| Compound | Symmetry | Case | Functional | Remark | Result |
|---|---|---|---|---|---|
| ZrAlN2 | P-3m1 | (10-10) surface, 10.4 Å film | PBE | doubtful | density of states N(E) averaged over approximately EF ± 0.2 eV 0.165 states/eV per atom |
| As2 Ni1 Sn1 | R3m | (11-20) slab, thickness t = 8.0 Å | PBE | - | density of states N(E) averaged over approximately EF ± 0.2 eV 0.556 states/eV per atom |
| Ge1 Ni2 Si1 | Pmc21 | (010) slab, thickness t = 16.9 Å | r²SCAN+rVV10 | - | density of states N(E) averaged over approximately EF ± 0.2 eV 0.407 states/eV per atom |
| TaNbN2 | P-3m1 | (10-10) surface, 5.0 Å film | PBEsol | - | density of states N(E) averaged over approximately EF ± 0.2 eV 0.598 states/eV per atom |
| iron palladium | R-3m | (10-10) slab, thickness t = 4.7 Å | PBE | - | density of states N(E) averaged over approximately EF ± 0.2 eV 0.791 states/eV per atom; electron spin polarization in an energy window around EF -58.52 %; largest on-site spin moment 2.985 μ_B |
| copper | - | (001) slab, roughly 11 Å in thickness, outermost Cu sites occupied by Pt | LDA | doubtful | density of states N(E) averaged over approximately EF ± 0.2 eV 0.636 states/eV per atom |
| C2 Ge1 Sn3 | P3m1 | - | LDA | - | density of states N(E) averaged over approximately EF ± 0.2 eV 0.239 states/eV per atom |
| B2 Ta1 Zr1 | R-3m | (10-10) slab, thickness t = 3.9 Å | PBE | - | density of states N(E) averaged over approximately EF ± 0.2 eV 0.491 states/eV per atom |
| dihafnium silicide | I4/mcm | - | SCAN | - | density of states N(E) averaged over approximately EF ± 0.2 eV 0.377 states/eV per atom |
| zirconium disilicide | Cmcm | (001) slab, thickness t = 7.3 Å | PBEsol | doubtful | density of states N(E) averaged over approximately EF ± 0.2 eV 0.385 states/eV per atom |
| platinum | - | (001) slab, roughly 10 Å in thickness, outermost Pt sites occupied by Cu | LDA | doubtful | density of states N(E) averaged over approximately EF ± 0.2 eV 1.265 states/eV per atom |
| Au1 In2 | Fm-3m | (110) slab, thickness t = 4.6 Å | PBEsol | doubtful | density of states N(E) averaged over approximately EF ± 0.2 eV 0.537 states/eV per atom |
| indium monobismuthide | - | (100) slab, roughly 10 Å in thickness, outermost Bi sites occupied by Sb | LDA | - | density of states N(E) averaged over approximately EF ± 0.2 eV 0.354 states/eV per atom |
| Cu1 Ta3 | Pm-3m | - | PW91 | - | density of states N(E) averaged over approximately EF ± 0.2 eV 1.160 states/eV per atom; average Fermi velocity 3.849 10⁵ m/s |
| B2 Ru2 Th1 | Fddd | (001) slab, thickness t = 5.0 Å | PBEsol | - | density of states N(E) averaged over approximately EF ± 0.2 eV 0.368 states/eV per atom |
| Heusler MnNi2Ge | Fm-3m | (110) surface, 8.1 Å film | PBEsol | - | density of states N(E) averaged over approximately EF ± 0.2 eV 0.631 states/eV per atom; electron spin polarization in an energy window around EF -20.41 %; largest on-site spin moment 3.633 μ_B |
| cubic tantalum(IV) carbide | - | (001) slab, thickness t = 11.2 Å | SCAN | - | density of states N(E) averaged over approximately EF ± 0.2 eV 0.310 states/eV per atom |
| Cd1 Mg1 Sc1 Sr1 | - | (110) slab, roughly 8 Å in thickness, outermost Sr sites occupied by Ba | PBEsol | - | density of states N(E) averaged over approximately EF ± 0.2 eV 1.006 states/eV per atom |
| molybdenum monophosphide | P-6m2 | (11-20) slab, thickness t = 11.3 Å | LDA | - | density of states N(E) averaged over approximately EF ± 0.2 eV 0.756 states/eV per atom |
| hexagonal WC | P-6m2 | (11-20) surface, 5.8 Å film | PBE | - | density of states N(E) averaged over approximately EF ± 0.2 eV 0.603 states/eV per atom |
| C1 Ge3 Pb2 Si1 Sn1 | Amm2 | (010) slab, thickness t = 20.7 Å | r2SCAN | - | density of states N(E) averaged over approximately EF ± 0.2 eV 0.283 states/eV per atom |
| C3 Nb1 Ta2 | Immm | (010) slab, thickness t = 9.0 Å | PBE | - | density of states N(E) averaged over approximately EF ± 0.2 eV 0.293 states/eV per atom |
| C1 Hf2 N2 Zr1 | P-3m1 | (10-10) slab, thickness t = 11.3 Å | PBEsol | - | density of states N(E) averaged over approximately EF ± 0.2 eV 0.280 states/eV per atom |
| Ga3 Pd7 | C2/m | (010) slab, thickness t = 4.1 Å | r2SCAN | - | density of states N(E) averaged over approximately EF ± 0.2 eV 0.432 states/eV per atom |
| Co1 Sc1 Si1 | Pnma | (010) slab, thickness t = 3.9 Å | PBEsol | - | density of states N(E) averaged over approximately EF ± 0.2 eV 0.926 states/eV per atom |
| Ga3 N1 Sb2 | I-4m2 | (100) slab, thickness t = 5.8 Å | PBEsol | - | density of states N(E) averaged over approximately EF ± 0.2 eV 0.231 states/eV per atom |
| Co1 P2 Pt1 W2 | Pmn21 | (100) slab, thickness t = 4.0 Å | PBE | - | density of states N(E) averaged over approximately EF ± 0.2 eV 1.042 states/eV per atom |
| ZrTiSi2 | Pmn21 | (100) surface, 5.6 Å film | LDA | - | density of states N(E) averaged over approximately EF ± 0.2 eV 0.568 states/eV per atom |
| Ti2HfCN2 | Immm | (010) surface, 8.9 Å film | PBEsol | - | density of states N(E) averaged over approximately EF ± 0.2 eV 0.317 states/eV per atom |
| Cu3Au-type Ni3Mn | - | (111) slab, thickness t = 8.1 Å | PBEsol | - | density of states N(E) averaged over approximately EF ± 0.2 eV 1.174 states/eV per atom; electron spin polarization in an energy window around EF -17.35 %; largest on-site spin moment 3.418 μ_B |
| Li1 Mg2 Pt1 | Fm-3m | (110) slab, thickness t = 6.8 Å | PBEsol | - | density of states N(E) averaged over approximately EF ± 0.2 eV 0.449 states/eV per atom |
| rock-salt AlAs | Fm-3m | (001) surface, 10.5 Å film | PBEsol+SOC | - | density of states N(E) averaged over approximately EF ± 0.2 eV 0.387 states/eV per atom |